compound, case, theory, remark, result
alpha-quartz SiO2, "V_O-Ge_Si complex, charge +1, spin 1/2, about C1 symmetry, nucleus: O with 1 Si at 1.61 Å and 1 Ge at 1.75 Å, 1.75 Å from the atom with the most spin, the 2nd highest in isotropic coupling's size of 3 such", PBEsol on HSE06 geometries, this charge is never the stable one, isotropic ¹⁷O hyperfine coupling a -80.5 MHz; axial ¹⁷O hyperfine coupling b (A∥ = a + 2b) -12.4 MHz; quadrupole coupling eQVzz/h of ¹⁷O -6.35 MHz; net spin on the atom (in its Voronoi cell) 0.078 electrons
baddeleyite-type HfO2, "point defect Ta_Hf, charge -1, spin 1, about C1 symmetry, nucleus: O with 3 Hf at 2.12 to 2.21 Å and 1 Ta at 2.24 Å, 2.24 Å from the atom with the most spin", r2SCAN on HSE06 geometries, in a test radical the isotropic part was over 25% off the all-electron value, isotropic ¹⁷O hyperfine coupling a -0.90 MHz; axial ¹⁷O hyperfine coupling b (A∥ = a + 2b) 0.99 MHz